Simulation summary

crystal & space group & system & functional & result \\
\hline
AgZn2MnS4 & I-42m & In(Zn) defect, 1 in 8 & AM05 & DOS within ~0.4 eV of EF 0.280 states/eV per atom; DOS spin polarization near EF 97.58 %; net spin magnetic moment per cell 17 Bohr magnetons; max. atomic spin moment ms 3.865 Bohr magnetons \\
Sc6Te3SeS2 & C2/m & - & r²SCAN+SOC & DOS within ~0.4 eV of EF 0.465 states/eV per atom \\